First-principles data

DFT (PBEsol) run on CuZnInSe3 (Cm) finished: energy of formation = -0.46 eV per atom